At the r2SCAN+rVV10//rev-vdW-DF2 level, adsorbed SiI₃ on Si-terminated tetragonal MoSi₂(112) (remark: the same calculation in rev-vdW-DF2 missed its lab check) shows a formation energy (gas-phase references: HI, SiH₄, H₂) of -3.71 eV.
At the r2SCAN+rVV10//rev-vdW-DF2 level, SiF2CH3 adsorbed on Co/Si-terminated CoSi(100) (remark: the same calculation in rev-vdW-DF2 missed its lab check; the slab's lower magnetic state isn't used) shows a formation energy relative to CH₄(g), SiH₄(g), HF(g) and H₂(g) of -3.58 eV.
According to RPBE//rev-vdW-DF2, Rh(CH3C(O)CC(CH3)O)(acac) adsorbed on Al/Rh-terminated RhAl(110) (acac: acetylacetonate) (remark: the same calculation in rev-vdW-DF2 missed its lab check) has an energy of formation from Rh(s), CH₄(g), H₂O(g) and H₂(g) of 13.26 eV.
At the optB88-vdW//rev-vdW-DF2 level, Co(CH₃CH(CH₃)NC(CH₂)NCH(CH₃)CH₃) adsorbed on Si-terminated CoSi₂(111) (remark: the same calculation in rev-vdW-DF2 missed its lab check) shows an energy of formation from Co(s), CH₄(g), NH₃(g) and H₂(g) of 5.69 eV.